DFT-r2SCAN predicts that a Cu atom occupying an Au lattice site in orthorhombic AuLa2 (space group Pnma) (1 in 8) has a substitutional energy of 1.6 eV.